First-principles data

Compound & Symmetry & Method & Remark & Result \\
\hline
monoclinic Sc6Sb2As3Te & C2/m, monoclinic & DFT (r2SCAN) & - & unscreened free-carrier plasma energy ħω_p 3.13 eV; minimum unscreened plasma energy over polarizations 2.89 eV; lowest plasmon energy 16.62 eV; solar-weighted absorptance of an optically thick sample 59 %; visible transmittance T_vis at a film thickness of 10 nm 36 %; spectral width of the hyperbolic regime 0.00 eV \\
monoclinic thallium promethium yttrium selenide (Tl3Pm2YSe6) & C2/m, monoclinic & hybrid DFT (HSE06) & 4f levels left out & theoretical minimum direct band gap 2.31 eV; theoretical band gap including spin-orbit coupling 1.66 eV; theoretical lowest direct bandgap including spin-orbit interaction 2.11 eV \\
Cs2GeTe2S & C2/m & r2SCAN+rVV10 & - & formation energy from the elements -0.92 eV/atom \\
BaCaPb & Pnma & DFT (r2SCAN) & - & energy separation between the two highest valence bands 0.00 eV \\